First-principles data

r2SCAN molecular dynamics gives the recoil ejection of HfCl3 from the surface of chlorinated monoclinic HfO2(-111), with 2.3 terminal Cl and 6.9 bridging Cl per nm² (kick along the outward normal to the group HfCl3 as a whole with ligands that it shared with its neighbours, which has 4 Hf-O and 5 Cl-Hf bonds to the surface and whose Hf lies 2.16 Å below the highest atom, 1.31 nm² cell at 0 K, one trajectory after a recoil of 17.21 eV) (remark: may be off, as the trajectory didn't conserve energy well) a magnetic moment summed over the atomic spheres of the HfCl$_{3}$ at 160.53 fs of 0.00 μB, a magnetic moment summed over the atomic spheres of the HfCl$_{3}$ at 199.53 fs of 0.00 μB, a magnetic moment summed over the atomic spheres of the HfCl$_{3}$ at 238.53 fs of 0.00 μB, a magnetic moment summed over the atomic spheres of the HfCl$_{3}$ at 280.53 fs of 0.00 μB, a magnetic moment summed over the atomic spheres of the HfCl$_{3}$ at 325.53 fs of 0.00 μB and a magnetic moment summed over the atomic spheres of the HfCl$_{3}$ at 370.52 fs of 0.15 μB.